Calculated properties

r²SCAN gives ordered Ge0.25Si0.75 (P3m1) ((0001)-plane biaxial strain: -1%) a lattice constant a of 3.827 Å, a lattice constant c of 6.411 Å, a density of 3.204 g/cm³, a mean distance to the nearest neighbour of 2.356 Å, a shortest distance from Ge to its first shell of neighbours of 2.366 Å and a longest distance from Ge to its first shell of neighbours of 2.409 Å.